{"compound": "CoNb3S6", "space_group": "P6_322, hexagonal", "system": "Sn_Co, 1 in 4", "method": "GFN1-xTB (tight binding)", "electronic density of states near the Fermi level (within about 0.4 eV) [states/eV per atom]": 0.943}